Computed values

Task: estimate the r2SCAN+rVV10 result for the (110) surface of Mg3HgSe4 in P-43m (ending in Mg2Se2 over MgHgSe2, from the bulk band edges).
Answer: electron affinity 4.37 eV

Task: estimate the r2SCAN with HSE06 band edges result for the point defect F_O in Cr2GaO8Rb in C2/m (site 4i at 0.32 0 0.88) (remark: further charges may be stable).
Answer: emission width at 300 K (hole capture at charge 0) 0.66 eV

Q: What does r2SCAN+U give for the C2FeMgO6(10-2) surface in P-1 (terminated by 2 O over MgFeC2O2)?
A: The tensile surface stress averaged over directions is 1.5 N/m.

Task: estimate the r2SCAN+U result for the (010) surface of CaV2O4 in P21/c (ending in O over O and Ca, from the bulk band edges).
Answer: ionization energy 4.37 eV

Q: What does DD-RSH-CAM give for O vacancy in Li8PbO6 in R-3 (remark: further charges may be stable)?
A: The transition level above valence band (+2/0) is 3.25 eV and the transition level below conduction band (+2/0) is 2.60 eV.

Q: What does r2SCAN+rVV10 give for the fibrous red elemental phosphorus(001) surface (terminated by P over 3 P)?
A: The tensile surface stress averaged over directions is 0.2 N/m.

Task: estimate the r2SCAN with HSE06 band edges result for the point defect Mn_W in N2OSrW in P1 (site 1a at 0.1 0.16 0.61) (remark: further charges may be stable).
Answer: zero phonon line (electron capture at charge -1) 0.78 eV, relaxation energy (electron capture at charge -1) 0.76 eV, mean phonon energy (electron capture at charge -1) 41 meV, lower bound on the Huang Rhys factor (electron capture at charge -1) 18.5 and classical barrier to nonradiative capture (electron capture at charge -1) 0.00 eV

Q: What does DFT-r2SCAN give for a statistically disordered mixed crystal of LaPt0.5Ru1.5 in Fd-3m?
A: The energy of formation is -0.40 eV/atom.

Task: estimate the DFT-r2SCAN result for the CoGaU(10-10) surface in P-62m (terminated by half a layer of CoGaU over Ga).
Answer: moment within spheres of topmost atoms (U) 2.46 μB and moment within spheres of topmost atoms (Co) 0.28 μB

Q: What does r2SCAN with HSE06 band edges give for the point defect Be_B in Al4B6O15 in R3 (site 9b at 0.18 0.04 0.31) (remark: further charges may be stable)?
A: The emission width at 300 K (electron capture at charge 0) is 0.89 eV.

Task: estimate the DFT-HSE06 result for Zn-vacancy-assisted migration of Zn-site Cd in zinc(II) sulfide (ZnS) in F-43m (zinc-blende, q=-2).
Answer: migration barrier (in all three dimensions) 1.36 eV and top of the highest hop in which the guest moves 0.80 eV

Task: estimate the DFT-r2SCAN result for the (110) surface of Dy2Au2In in P4/mbm (ending in half a plane of In over Dy).
Answer: tensile surface stress averaged over directions 0.6 N/m